Crystal & Symmetry & System & Theory & Result \\
\hline
IrPTe & P21/c & (001) surface, 9.1 Å film & DFT (PBEsol) & computed bandgap 0.00 eV \\
Rh$_2$Sb & Pnma & - & r²SCAN+D3(BJ)-ATM & electronic DOS in a window of about ±0.4 eV centered on the Fermi energy 0.624 states/eV per atom \\